DFT results

subsurface interstitial H under the Mo(100) surface, the most weakly bound atom of an adsorbed layer of 15.1 H atoms/nm² (12 per cell), with the others left on the surface, most stable site 2.15 to 4.3 Å deep
functional: RPBE on rescaled rev-vdW-DF2 geometries
remark: the same calculation in rev-vdW-DF2 missed its lab check on pure metals
energy relative to H on the surface: 1.06 eV